amorphous In-Ga oxide (In:Ga = 3:1), In atom (bonded to 5 O; 3.87 Å from the defect) at interstitial H (charge -1; as H on metal; nearest metals Ga at 1.7 Å, In at 2.0 Å, Ga at 2.6 Å, In at 3.6 Å and Ga at 3.7 Å); r2SCAN meta-GGA (remark: not checked against measurements; a learned potential made the glass; usually not the lowest form at this charge; without the cell's charged background, about 0.2 eV higher per unit of positive charge; with the core hole its sign may differ); In 1s binding energy shift in the initial-state approximation, relative to the In mean in the pristine film: -0.02 eV; In 1s binding energy shift in the initial-state approximation, relative to the same atom without the defect: -0.05 eV
substitutional As on an In site near the HfO₂/InAs(001) interface with In-terminated InAs, 6.7 Å into the InAs from interface 2, the lower cation-terminated (001) face of InAs against HfO2, at a site bonded to 4 As, Fermi level at the VBM of InAs, against grey As and tetragonal In; HSE06 hybrid DFT (remark: one site in one model; a hybrid's energy for a metal is a doubtful reference; not checked against measurements); formation energy (q = +2): 1.24 eV; formation energy (q = +1): 1.55 eV; formation energy (q = 0): 2.12 eV
monoclinic Ga₂O₃, substitutional sulfur on the oxygen site complexed with a vacant gallium site, CN(Ga site) = 4 O at 1.84 Å on average, CN(O site) = 3 Ga at 1.87 Å on average, total moment 1 μ_B in the 0 charge state and 0 μ_B in the -1 charge state; HISS (remark: the same atoms are lower as another defect; the host also self-traps holes; from an extrapolated curve; such barriers missed their lab check, and real ones can be far lower); height of the crossing point above the initial-state minimum in the configuration coordinate diagram, hole capture at q = -1: 1.44 eV
Si substituting for Hf near the interface of orthorhombic-phase Hf₀.₅Zr₀.₅O₂(100) on amorphous SiO₂, orthorhombic Hf₀.₅Zr₀.₅O₂, 4.5 Å from interface 1, O CN = 7; HSE06 hybrid DFT (remark: one site in one model); total spin magnetisation in charge state 0: 0.00 μ_B; closest-neighbor bond length of the Si atom, to O, charge state 0: 1.616 Å; net atomic charge on the Si atom from IAO population analysis, charge state 0: 1.70 e